Re3Ge7 [Cmcm], structure optimized with r2SCAN, axes chosen so that c > b > a | DFT-PBEsol | Fermi velocity averaged over the Fermi surface: 2.62 ×10⁵ m/s
Y2BiO2 [I4/mmm], r2SCAN structure | r²SCAN+SOC | Fermi velocity averaged over the Fermi surface: 10.5 ×10⁵ m/s
Sn2Ni4Sr [I4/mcm], DFT-r2SCAN optimised crystal structure | DFT-r2SCAN | Fermi velocity averaged over the Fermi surface: 3.53 ×10⁵ m/s
ZnAu3 [Cmce], DFT structure at the r2SCAN level, a axis longest and c shortest | DFT-HSE06 | Fermi velocity averaged over the Fermi surface: 10.9 ×10⁵ m/s
GaMgY [P-62m], DFT-r2SCAN optimised crystal structure | LAK | Fermi velocity averaged over the Fermi surface: 4.56 ×10⁵ m/s
AgSbTe2 [P4/mmm], DFT-r2SCAN optimised crystal structure | r²SCAN+SOC (remark: without dispersion, so weakly bound layers or chains may lie too far apart; the lattice has imaginary phonons at 295 K in one or more functionals) | Fermi velocity averaged over the Fermi surface: 7.75 ×10⁵ m/s
Cd4Pt2Ba [P4_2/mnm], DFT-r2SCAN optimised crystal structure | DFT-r2SCAN | Fermi velocity averaged over the Fermi surface: 8.19 ×10⁵ m/s
Ga2RuLi [Fm-3m], DFT-r2SCAN optimised crystal structure | LAK | Fermi velocity averaged over the Fermi surface: 8.10 ×10⁵ m/s